DFT results

1. H-terminated Si(100)-(2×1) (initially one H per dimer atom) with 3.4 H atoms per nm² replaced by I, recoil ejection of SiI from the surface, kick along the outward normal to the group SiI as a whole, which has 3 Si-Si bonds to the surface and whose Si lies 2.27 Å below the highest atom, 1.18 nm² cell at 0 K, one trajectory after a recoil of 31.27 eV, the departing fragment being the kicked atoms with any ligands that hung on them, less any that have broken away: r²SCAN molecular dynamics out-of-plane kinetic energy of the departing fragment at 8.52 fs 30.29 eV, out-of-plane kinetic energy of the departing fragment at 17.23 fs 28.16 eV, out-of-plane kinetic energy of the departing fragment at 26.04 fs 25.91 eV, out-of-plane kinetic energy of the departing fragment at 34.98 fs 24.58 eV, out-of-plane kinetic energy of the departing fragment at 44.04 fs 23.51 eV, out-of-plane kinetic energy of the departing fragment at 53.25 fs 22.66 eV
2. rearranged amorphous InGaZnO₄ with OH, then modified by adding 5.2 HF per nm², recoil ejection of ZnF from the surface, outward-normal kick to the whole ZnF group incl. shared ligands, 3 Zn-O, 1 Zn-F and 1 F-Zn bonds to the surface, Zn 3.80 Å below the highest atom, 1.16 nm² cell, 0 K, one trajectory, 10.98 eV recoil, departing fragment = kicked atoms plus ligands that stayed on them, minus any that broke away: r²SCAN molecular dynamics (remark: may be off, as the trajectory didn't conserve energy well; a learned potential made the glass) out-of-plane kinetic energy of the departing fragment at 101.79 fs 2.32 eV, out-of-plane kinetic energy of the departing fragment at 124.11 fs 2.00 eV, out-of-plane kinetic energy of the departing fragment at 148.11 fs 1.61 eV, out-of-plane kinetic energy of the departing fragment at 179.61 fs 0.96 eV, out-of-plane kinetic energy of the departing fragment at 212.39 fs 0.79 eV, out-of-plane kinetic energy of the departing fragment at 263.39 fs 0.30 eV